Computed values

Compound & Space group & System & lab value & Functional & Result \\
\hline
HgIn$_2$Se$_3$ & P3m1, trigonal & - & - & r2SCAN+rVV10 & average volume per atom 29.8 Å³/atom \\
Y2Cu2Ag & P4/mbm & neutral Cu vacancy, Cu-rich & - & r2SCAN+rVV10 & E$_{form}$ 0.54 eV \\
BaPt$_2$Pb$_2$ & P2$_1$/m, monoclinic & - & - & r2SCAN meta-GGA & γ (most stable face and termination) 0.56 J m⁻²; electron work function for the energetically most favorable surface orientation and termination 3.60 eV \\
Cu$_2$HgIn$_2$S$_5$ & Cm, monoclinic & - & - & r2SCANh & formation energy per atom -0.59 eV atom⁻¹ \\
BaY$_2$S$_4$(100) surface & Pnma, orthorhombic & - & - & r2SCAN meta-GGA & surface energy 0.65 J m⁻² \\
Er5As4Se & Immm & - & - & r2SCAN+rVV10 & average volume per atom 23.3 Å³/atom \\
Y$_6$RuZn$_5$ & Cmmm, orthorhombic & - & - & r2SCAN meta-GGA & average energy of a set of vacancies 1.43 eV \\
RbCaAs & P4/nmm, tetragonal & - & - & r2SCAN+rVV10 & shear modulus 12 GPa; elastic modulus (E) 31 GPa \\
CsVOF$_4$(001) surface & Pnma, orthorhombic & - & - & the study of adsorption in HSE06+D4 (starting from r2SCAN's structures) & CO adsorption energy (HSE06+D4) -0.17 eV \\
BeGeAs2 & I-42d & - & - & HSE06+D3 & theoretical band-gap energy 1.21 eV \\
MgO(100) surface & - & - & ionisation energy 6.7 eV (rock-salt, (100) face) & r2SCAN+U & IP 5.44 eV \\
La$_3$InN(011) surface & Cmcm, orthorhombic & - & - & r2SCAN meta-GGA & surface energy 0.77 J m⁻² \\